First-principles data

MgMn4Ge3 in P4mm
functional: r2SCAN
largest atomic moment: 4.03 μB
magnetisation: 0.02 T
size of the spin polarisation at Fermi level: 16 %
lead of parallel spins over the best other order: -94 meV per magnetic atom